First-principles data

Crystal & Case & Theory & Remark & E$_{seg}$ vs. substitutional solute in bulk Ag (E$_{seg}$ < 0: segregation favored) [eV] \\
\hline
Ga impurity at the Σ5 (210)[001] symmetric tilt grain boundary in face-centered cubic Ag & replacing Ag at the most compressed boundary site, coverage of one solute atom per 0.75 nm² & r2SCAN meta-GGA & this method missed its lab check & -0.31 \\